DFT results

Task: estimate the DFT-HSE06 result for Mg2Pt2Sc2O9 (P-3c1, No. 165).
Answer: magnetization M 0.0 μ_B/atom

Task: estimate the HSE06+D3 result for Mg4As2Te (P63/mmc, No. 194).
Answer: magnetization M 0.0 μ_B/atom

Q: What does DFT-r2SCAN give for B2O3 (I-43d, No. 220)?
A: The magnetization M is 0.0 μ_B/atom.

Q: What does DFT-r2SCAN give for Rb2Ir2PtGe3 (Pmmn, No. 59)?
A: The crystallographic density D_x is 7.63 g cm⁻³, the E_compound − E_competing phases is 66 meV atom⁻¹, the E_coh per atom is 4.48 eV/atom and the density of states at the Fermi level is 0.16 per eV per atom.